- TaMo3S4Te4 (Pm, no. 6), neutral Mo-on-Te antisite defect (site 2 of 4), 24-atom supercell: r²SCAN+rVV10 mean radial displacement of the defect's first coordination shell (positive outward) -0.140 Å, largest displacement magnitude among host-lattice atoms 0.148 Å
- TiNiAl5 (R3m, no. 160): r²SCAN+SOC DOS near EF (about ±0.4 eV) 0.492 states/eV per atom
- TiAu2(101) surface (I4/mmm, no. 139), d_slab = 9.5 Å: DFT (PBEsol) DOS near EF (about ±0.2 eV) 1.045 states/eV per atom, spin polarisation in the vicinity of the Fermi level 11.24 %, largest on-site spin moment 0.388 Bohr magnetons
- NbTeBr3 (P2/c, no. 13), neutral Br vacancy defect (site 1 of 3), 40-atom supercell: r²SCAN+D3(BJ) mean radial displacement of the defect's first coordination shell (positive outward) 0.178 Å, largest displacement magnitude among host-lattice atoms 0.243 Å
- In2MnTeO8 (Cmmm): DFT (PBEsol) G_VRH 72.88 GPa, VRH Young's modulus 191.7 GPa, largest on-site spin moment 2.494 Bohr magnetons, ν (Hill average) 0.315, isotropic aggregate VP 6.506 km s⁻¹, transverse elastic wave velocity in the polycrystal 3.381 km s⁻¹
- Y5TeSe5(010) surface (C2/m, no. 12), d_slab = 8.6 Å: r2SCAN meta-GGA work function Φ 2.85 eV
- CoNiCu3 (I4mm, no. 107): r²SCAN+rVV10 DOS near EF (about ±0.2 eV) 0.565 states/eV per atom, spin polarisation in the vicinity of the Fermi level -47.97 %, largest on-site spin moment 1.983 Bohr magnetons
- NpI3 (Cmcm, no. 63): rVV10 total magnetic moment per atom 1.00 μB/atom
- Ba2LaNbO6 (C2/m, no. 12), In substitutional on Nb, substitution level 1/4: vdW-DF-C09 total magnetization of the cell 1.992 Bohr magnetons, largest on-site spin moment 0.197 Bohr magnetons
- WCr3(110) surface (Fm-3m, no. 225), d_slab = 8.2 Å: r2SCAN meta-GGA work function Φ 4.84 eV
- SrCaMgP2 (Cmc21): DFT (PBEsol) bulk modulus K 48 GPa
- BaNiGe2 (P21/m): DFT (PBEsol) DOS near EF (about ±0.4 eV) 0.617 states/eV per atom